- the Σ49 (853)[-111] symmetric tilt grain boundary in bcc W: DFT-r2SCAN (remark: not checked against measurements) work of separation 5.12 J/m²